Computed values

Q: What does r2SCAN+rVV10 give for CsGeOS2Tl (C2/m)?
A: The electron DOS mass m_de is 1.5 m₀, the effective density of states in the conduction band at 300 K is 4.8e+19 cm^-3, the energy separation to the next conduction band is 0.42 eV, the m_h* is 1.1 m₀, the density of states effective mass of holes is 2.8 m₀ and the N_v at 300 K is 1.2e+20 cm^-3.

Q: What does r2SCAN+U give for F3Ti (C2/c)?
A: The electron DOS mass m_de is 2.5 m₀, the effective density of states in the conduction band at 300 K is 1e+20 cm^-3, the ΔE to next CB (same spin) is 0.36 eV, the energy separation to the opposite-spin conduction band minimum is 0.69 eV, the m_h* is 15 m₀ and the density of states effective mass of holes is 14 m₀.

Q: What does r2SCAN+rVV10 give for perovskite BaZrS3 (Pnma)?
A: The electron DOS mass m_de is 0.52 m₀, the effective density of states in the conduction band at 300 K is 9.5e+18 cm^-3, the energy separation to the next conduction band is 0.02 eV, the m_h* is 1.7 m₀, the density of states effective mass of holes is 3.4 m₀ and the N_v at 300 K is 1.6e+20 cm^-3.

Task: estimate the DFT (r2SCAN) result for AsNbO4 (P21).
Answer: electron DOS mass m_de 2.7 m₀, effective density of states in the conduction band at 300 K 1.1e+20 cm^-3, energy separation to the next conduction band 0.35 eV, m_h* 4.0 m₀, density of states effective mass of holes 6.2 m₀ and N_v at 300 K 3.9e+20 cm^-3